First-principles data

* BeCl4Li2 in #148, temperature: 300: Boltzmann equation in r²SCAN average phonon linewidth-to-frequency ratio at 300 K from the Boltzmann transport equation with r2SCAN 8.5 %
* Heusler AlCu2Hf: r²SCAN, for the best-conducting or the mean polarisation photon energy at which the imaginary part of the interband dielectric function reaches 1 (highest-conductivity polarization or polarization average) 0.48 eV, lowest plasmon energy ħω_p (highest-conductivity or averaged polarization) 16.36 eV
* calcium dichloride in #12: r²SCAN, harmonic r2SCAN frequency of the lowest optical mode at Γ (negative values denote imaginary frequencies) 34 cm-1, maximum Γ-point phonon frequency ω_max (r²SCAN, no non-analytic term correction) 302 cm-1, r2SCAN frequency of the softest cell-doubling mode (imaginary shown as negative) 16 cm-1, r2SCAN most negative phonon frequency (0 if no imaginary modes) 0 cm-1, phonon cutoff frequency from r2SCAN 361 cm-1, mode-averaged phonon frequency ω_avg from the r2SCAN meta-GGA 152 cm-1
* MgPbTm in #139: r2SCAN formation enthalpy -0.5 eV atom⁻¹
* Ba2HfO6Ti in #225: PBEsol mean atomic volume 13 Å³/atom
* GaInMg5 in #46: r2SCAN net spin moment 0.0 μB/atom
* CsIBr2 in Cmcm: r²SCAN+rVV10 dn_avg/dP 58.50 10⁻³ per GPa, maximum Brillouin figure of merit n⁷p²/(ρv) 2544 10⁻⁹ m² s/kg
* Cs2PdS2 in #71: an independent-particle absorption spectrum (r²SCAN+rVV10, shifted to HSE06's gap) refractive-index anisotropy at 589 nm 0.760, real part of the complex refractive index at 589 nm 2.49, theoretical offset of the absorption edge above Eg 0.67 eV
* Al3CuLa in #107: phonons alone in r²SCAN, at 300 K r2SCAN electron mean free path at 300 K 15.6 nm
* GaHRbSb in #156, temperature: 300, bands: hse06, carriers: electrons, doping: 19: AMSET (r²SCAN's bands fitted to HSE06's, with spin-orbit coupling) μe (AMSET, 300 K) 582 cm2/V·s, AMSET-calculated n-type mobility at 300 K along the axis with the second-highest mobility 828 cm2/V·s, ratio of POP to total scattering rate for electrons in the pristine crystal at T = 300 K 93 %, inverse electron lifetime due to polar phonons in the impurity-free crystal at 300 K 29.0 per ps, AMSET-calculated mobility at 300 K for an electron concentration of 10¹⁹ cm⁻³ 514 cm2/V·s, electrical conductivity σ calculated with AMSET for 10¹⁹ cm⁻³ electron doping at 300 K 823 S/cm
* O4RbSrV in #63: r2SCAN theoretical density 3.98 g/cc, energy relative to competing phases 42 meV atom⁻¹, cohesive energy 5.47 eV atom⁻¹
* BaN2Os in #123: r2SCAN formation enthalpy -0.5 eV atom⁻¹
* AuLiPSnSr in #129: r2SCAN theoretical density 6.70 g/cc, cohesive energy 3.48 eV atom⁻¹, N(EF) 0.192 per eV per atom
* AsMg4O14V3 in #8: r2SCAN optical permittivity ε_opt 3.72, lowest optical phonon frequency 84 cm-1, max. Gamma-point phonon frequency (incl. LO/TO splitting) 1052 cm-1, dielectric factor 1/ε∞ − 1/ε0 in the Fröhlich coupling 0.218
* Cs2ThCl6 in P-3m1: r²SCAN+rVV10 theoretical density 4.01 g/cc, energy relative to competing phases -80 meV atom⁻¹, cohesive energy 4.31 eV atom⁻¹
* InSbO4 in I41md, temperature: 300, bands: hse06, carriers: holes, doping: 19: perturbation theory (r²SCAN) high-frequency dielectric constant used as input to AMSET 4.3
* Au2Hf in #139: r2SCAN (remark: the magnetic order is undecided) net spin moment 0.1 μB/atom
* ScZrS2 in P63/mmc: isotropic Eliashberg theory in r²SCAN superconducting Tc within the isotropic approximation to Eliashberg theory 0.0 K
* Ge2(BO3)Br in P321: HSE06 theoretical bandgap 3.9 eV
* RaBaS2 in R-3m: HSE06 formation enthalpy -2.2 eV atom⁻¹
* InZr3 in #221: r2SCAN net spin moment 0.0 μB/atom
* Pd3S4Tl2 in #69: HSE06 theoretical smallest direct band-gap energy Eg,dir 1.56 eV
* ScWTcOs in Pmma: phonons alone in r²SCAN, at 300 K 300 K mean free path of conduction electrons 33.9 nm
* Cd2MgP2 in #164: HSE06 theoretical smallest direct band-gap energy Eg,dir 1.19 eV
* BeSc in #63: r2SCAN net spin moment 0.2 μB/atom
* HIn2Ti6 in #164: r2SCAN minimum over directions of the r2SCAN phonon-limited resistivity ρ at 300 K 112.55 μΩ cm, resistivity anisotropy ρ_max/ρ_min (r2SCAN) 1.11, ρph(77 K) from Ziman's formula with r2SCAN 16.99 μΩ cm, temperature coefficient of the phonon-limited resistivity at 300 K in r2SCAN 0.372 % per K, τ_Drude (300 K, r2SCAN) 8.2 fs, r2SCAN plasma frequency 2.23 eV
* Ag2I2TeZn in #156: a fit to the RPA's screening (on r²SCAN's bands) screening parameter 1.17 Å⁻¹
* NiAs-type magnesium telluride in #194: HSE06 theoretical bandgap 1.5 eV; vs experiment: MgTe (phase not stated): band gap = 3.49 eV
* Fe2VGa in Fm-3m: r2SCAN maximum atomic magnetic moment μ_max 2.19 μB, saturation magnetic polarisation Js 0.00 T, magnitude of the spin polarisation P at the Fermi energy 0.0 %, E(lowest non-FM order) − E(FM) -70 meV per magnetic atom
* Li4(BH4)Cl3 in P31c: r2SCAN optical permittivity ε_opt 2.46, lowest zone-center optical phonon frequency 37 cm-1, max. Gamma-point phonon frequency (incl. LO/TO splitting) 2484 cm-1
* LiPtSn in #216: r2SCAN theoretical bandgap 0.0 eV
* OsPdSb2Se2 in #4: PBEsol theoretical density 9.57 g/cc, N(EF) 0.04 per eV per atom